First-principles data

crystal & symmetry & case & functional & surface energy γ [J/m²] \\
\hline
MnFe2Ni(110) surface & P4/mmm & - & DFT-r2SCAN & 2.23 \\
Pd3Pb3Bi4(102) surface & Fmmm & - & r2SCAN+rVV10 & 0.60 \\
BSF(11-20) surface & P3c1 & - & r2SCAN+rVV10 & 0.65 \\
Sc3BO6 & Pnma & (021) surface & DFT-r2SCAN & 1.37 \\